Calculated properties

According to RPBE//rev-vdW-DF2, the scission of surface-bound HI into adsorbed H and I on the Si-terminated (011) plane of IrSi (Miller indices referred to axes with b < a < c) (remark: the saddle is mainly another motion than the bond's breaking; the reactant is unbound in this method, so this means little) has an ETS − EIS, with the adsorbed reactant as initial state of 0.07 eV.

According to rev-vdW-DF2, the reaction OH* → H* + O* on Si-terminated NiSi2(111) (remark: this method missed its lab check) has an ETS − EIS, with the adsorbed reactant as initial state of 1.50 eV.